First-principles data

Calculations on LuGa3Al2 (P-3m1) with DFT-PBEsol yield a softest optical mode frequency at q = 0 (negative if unstable) of 75.06 cm^-1, a ρ_ab (phonon-limited, 300 K) of 13.62 uOhm cm, a ρ_ph(300 K) along c of 24.48 uOhm cm, an EPC constant λ of 0.317 and a mean free path l_e of conduction electrons at 300 K of 14.53 nm.
With DFT-HSE06, we obtain for RhAgCu2 (Fm-3m) a theoretical bandgap of 0.00 eV.
With r2SCAN-L, we obtain for TaMn2S6 (C2/m) (remark: doubtful: it includes the strain energy of another functional's geometry) a formation enthalpy of -0.91 eV atom⁻¹.
Calculations on YHfSb (I4/mmm) with GAM yield an average volume per atom of 25.0 Å³ per atom.